Computed values

LAK on r2SCAN geometries run on amorphous InGaZnO4 (cooled at 270 K/ps), O atom (bonded to 2 In and 1 Ga; 3.16 Å from the defect) at interstitial H (charge -1; as H on metal; nearest metals Ga at 1.6 Å, Zn at 3.0 Å, In at 3.0 Å, Zn at 3.1 Å and Ga at 3.2 Å) (remark: such values missed their lab check; a learned potential made the glass; usually not the lowest form at this charge; includes a lasting rearrangement of the glass) finished: C_Q(¹⁷O) = 5.57 MHz